Calculated properties

Q: What does BLYP give for K3Ta2SbO9 (P-3m1) (remark: doubtful)?
A: The reciprocal of the direction-averaged inverse hole effective mass is 1.392 m0.